[HSE06 with spin-orbit coupling where it matters, at 300 K] Zr2HfN4 (Pnma, no. 62), carriers: holes: density of states effective mass of holes calculated with the HSE06 hybrid functional = 1.26 m_0
[HSE06 with spin-orbit coupling where it matters, at 300 K] Cd3MgSe4 (P-43m, no. 215): density of states effective mass of holes calculated with the HSE06 hybrid functional = 1.32 m_0
[HSE06 with spin-orbit coupling where it matters, at 300 K] Pt4SeS3 (P-4m2, no. 115): density of states effective mass of holes calculated with the HSE06 hybrid functional = 0.90 m_0
[HSE06 with spin-orbit coupling where it matters, at 300 K] SnIn2ZnO6 (R3, no. 146): density of states effective mass of holes calculated with the HSE06 hybrid functional = 13.60 m_0